DFT results

According to DFT (PBE), SrCa2Cr6Ge6 (Immm) has a magnetization M of 0.00 μB/atom.
According to r2SCAN meta-GGA, Ni2MgGe (Fm-3m) (same cell size and shape as Ni2MgSn) has a magnetization M of 0.00 μB/atom.
At the r2SCAN meta-GGA level, Cs4CdNi3F12 (R-3m) shows a magnetization M of 0.30 μB/atom.
According to LAK, MnNi3Al2 (I4/mmm) (ordering with I4/mmm symmetry, 67% of pairs unlike) has a magnetization M of 0.90 μB/atom.
According to r2SCAN meta-GGA, Pb3ZnV2O9 (P-3m1) has a magnetization M of 0.00 μB/atom.
According to DFT (PBE), Fe7Co (C2/m) (under uniaxial strain of -1.5% in the [001] direction) has a magnetization M of 2.29 μB/atom.
At the DFT (PBEsol) level, NiFe2 (P-3m1) (on the lattice of NiAl2) shows a magnetization M of 2.13 μB/atom.
At the PBE+U level, Eu2PtNi4B3 (P4/mbm) shows a magnetization M of 1.41 μB/atom.
At the r2SCAN meta-GGA level, Li4Ti3Cr5O16 (Cm) shows a magnetization M of 0.50 μB/atom.
According to DFT (PBE), CoBC (P-6m2) (at 3 GPa) has a magnetization M of 0.54 μB/atom.
At the DFT (PBEsol) level, Cu6FeGeS8 (F-43m) ((001) in-plane biaxial strain of -2.4%) shows a magnetization M of 0.15 μB/atom.
At the DFT (PBEsol) level, Fe6AuSn4 (R-3m) shows a magnetization M of 1.15 μB/atom.
At the r2SCAN meta-GGA level, Mn2Bi2Rh2O9 (Pbam) shows a magnetization M of 0.67 μB/atom.
According to DFT-LDA, orthorhombic Co2Si (magnetic moments reversed on every other (010) plane) has a magnetization M of 0.00 μB/atom.
According to r2SCAN meta-GGA, Ba2ZrMoO6 (Fm-3m) has a magnetization M of 0.20 μB/atom.
According to PBE+U, BiMnCrO6 (P42nm) has a magnetization M of 0.00 μB/atom.